With PBEsol, we obtain for a 4-atom Co cluster on α-cristobalite SiO2(101) with 4.9 F per nm² (lowest form found, unreacted with the surface) (remark: the same calculation in r2SCAN+rVV10 missed its lab check; rests on an intact structure that is metastable against reacting with the surface; a cluster changed between flat and heaped in this method; the flat form isn't level) a binding energy per atom against isolated adatoms (positive if bound) of 2.70 eV, an energy to detach one atom as an isolated adatom of 3.75 eV, an energy per atom relative to the bulk metal of 2.96 eV, a binding energy per atom against free atoms (positive if bound) of 2.86 eV and an energy to split into adsorbed clusters of 2 and 2 atoms of 3.53 eV. Calculations on a 4-atom Rh cluster on TiN(111), with a full layer of O in the places of the next N, and H on one O in three (most stable configuration found, no reaction with the surface) with r2SCAN+rVV10 (remark: this method missed its lab check; rests on an intact structure that is metastable against reacting with the surface; an idealized termination) yield a binding energy per atom against isolated adatoms (positive if bound) of 1.25 eV, an energy to detach one atom as an isolated adatom of 2.25 eV, an energy per atom relative to the bulk metal of 2.78 eV, a binding energy per atom against free atoms (positive if bound) of 3.00 eV and an energy to split into adsorbed clusters of 2 and 2 atoms of 3.27 eV. Calculations on Mo_3/hydroxylated α-Al2O3(0001) with 15.3 μ-OH per nm² (most stable configuration found, no reaction with the surface) with rev-vdW-DF2 (remark: the same calculation in r2SCAN+rVV10 missed its lab check; rests on an intact structure that is metastable against reacting with the surface) yield a binding energy per atom against isolated adatoms (positive if bound) of 2.53 eV and an energy to detach one atom as an isolated adatom of 2.92 eV. Calculations on a 6-atom Cu cluster on bare Si(100), with buckled dimers (p(2×2)) (lowest form found, unreacted with the surface) with r2SCAN+rVV10 (remark: this method missed its lab check) yield a binding energy per atom against isolated adatoms (positive if bound) of 0.28 eV, an energy per atom relative to the bulk metal of 0.42 eV, a binding energy per atom against free atoms (positive if bound) of 3.72 eV, an energy to split into adsorbed clusters of 4 and 2 atoms of 0.38 eV and an energy to split into adsorbed clusters of 3 and 3 atoms of 0.43 eV. With RPBE, we obtain for adsorbed Re cluster of size n = 3 on W(110) (most stable configuration found, no reaction with the surface) (remark: the same calculation in r2SCAN+rVV10 missed its lab check) a binding energy per atom against isolated adatoms (positive if bound) of 0.02 eV, an energy to detach one atom as an isolated adatom of 0.24 eV, an energy per atom relative to the bulk metal of 0.77 eV and a binding energy per atom against free atoms (positive if bound) of 6.27 eV. Calculations on a 5-atom Rh cluster on bare θ-TaN(0001), ending in Ta (lowest form found, unreacted with the surface) with PBEsol (remark: the same calculation in r2SCAN+rVV10 missed its lab check; a larger cell may hold a lower, longer shape) yield a binding energy per atom against isolated adatoms (positive if bound) of -0.02 eV, an energy to detach one atom as an isolated adatom of 0.01 eV, an energy per atom relative to the bulk metal of -0.83 eV, a binding energy per atom against free atoms (positive if bound) of 7.51 eV and an energy to split into adsorbed clusters of 3 and 2 atoms of 0.06 eV. Calculations on a 3-atom W cluster on bare β-Mo2N(001) (lowest form found, unreacted with the surface) with PBEsol (remark: the same calculation in r2SCAN+rVV10 missed its lab check; rests on an intact structure that is metastable against reacting with the surface) yield a binding energy per atom against isolated adatoms (positive if bound) of 0.56 eV, an energy to detach one atom as an isolated adatom of 1.22 eV, an energy per atom relative to the bulk metal of 2.21 eV and a binding energy per atom against free atoms (positive if bound) of 6.93 eV. Calculations on aluminum cluster (n = 3) on a monolayer WSe2 support (most stable configuration found, no reaction with the surface) with rev-vdW-DF2 (remark: the same calculation in r2SCAN+rVV10 missed its lab check) yield a binding energy per atom against isolated adatoms (positive if bound) of 0.55 eV, an energy to detach one atom as an isolated adatom of 1.06 eV, an energy per atom relative to the bulk metal of 1.72 eV and a binding energy per atom against free atoms (positive if bound) of 1.62 eV. Calculations on the m-HfO2(-111)-supported Fe_2 cluster (bare support) (most stable configuration found, no reaction with the surface) with r2SCAN+rVV10 (remark: this method missed its lab check; rests on an intact structure that is metastable against reacting with the surface) yield a binding energy per atom against isolated adatoms (positive if bound) of 0.52 eV and an energy to detach one atom as an isolated adatom of 1.04 eV. Calculations on adsorbed Mo cluster of size n = 3 on Ta(110) (most stable configuration found, no reaction with the surface) with r2SCAN+rVV10 (remark: this method missed its lab check) yield a binding energy per atom against isolated adatoms (positive if bound) of 0.37 eV, an energy to detach one atom as an isolated adatom of 0.64 eV, an energy per atom relative to the bulk metal of 0.77 eV and a binding energy per atom against free atoms (positive if bound) of 5.22 eV. Calculations on a 6-atom In cluster on a free monolayer of MoS2, with one top S in 16 missing (lowest form found, unreacted with the surface) with PBEsol (remark: the same calculation in r2SCAN+rVV10 missed its lab check; each separated part has a vacancy of its own; a larger cell may hold a lower, longer shape; the flat form isn't level) yield a binding energy per atom against isolated adatoms (positive if bound) of -0.25 eV, an energy to detach one atom as an isolated adatom of -0.37 eV, an energy to split into adsorbed clusters of 4 and 2 atoms of -0.73 eV and an energy to split into adsorbed clusters of 3 and 3 atoms of -0.68 eV. Calculations on adsorbed Ag cluster of size n = 5 on Pt(111) (most stable configuration found, no reaction with the surface) with RPBE (remark: the same calculation in r2SCAN+rVV10 missed its lab check) yield a binding energy per atom against isolated adatoms (positive if bound) of 0.03 eV, an energy to detach one atom as an isolated adatom of 0.08 eV, an energy per atom relative to the bulk metal of -0.12 eV, a binding energy per atom against free atoms (positive if bound) of 2.14 eV and an energy to split into adsorbed clusters of 3 and 2 atoms of 0.13 eV. Calculations on a 3-atom Pt cluster on Ru(0001), with a full layer of H in fcc hollows (energetically lowest form found, including reactive binding to the surface) with r2SCAN+rVV10 (remark: this method missed its lab check; it reacts with the surface, and a lower structure may well be missing) yield a binding energy per atom against isolated adatoms (positive if bound) of 0.81 eV, an energy per atom relative to the bulk metal of 0.63 eV and a binding energy per atom against free atoms (positive if bound) of 5.48 eV. With r2SCAN+rVV10, we obtain for a 3-atom W cluster on monolayer h-BN (lowest form found, unreacted with the surface) (remark: this method missed its lab check) a binding energy per atom against isolated adatoms (positive if bound) of 2.96 eV, an energy to detach one atom as an isolated adatom of 5.02 eV, an energy per atom relative to the bulk metal of 5.06 eV and a binding energy per atom against free atoms (positive if bound) of 3.29 eV.